formula; space group; system; method; remark; Q (V_W mechanism, equilibrium, W-rich, from the most stable site) [eV]; activation energy for W-vacancy-mediated diffusion at equilibrium under C-rich conditions, referenced to the most stable site [eV]
WC; P-6m2; dissolved Be, rich limits set by the pure elements or spontaneous vacancies, ignoring other compounds; DFT (r2SCAN); "this method missed its lab check; may not be converged with the cell's size; this route is in doubt"; 12.81; 11.88
W2C; P-31m; solute Mn atoms, element-rich limits at μi = μi(pure element) or where a vacancy formation energy reaches zero, other compounds neglected; optB86b-vdW on r²SCAN geometries; "the same calculation in r2SCAN missed its lab check; this route is in doubt"; 4.13; 4.05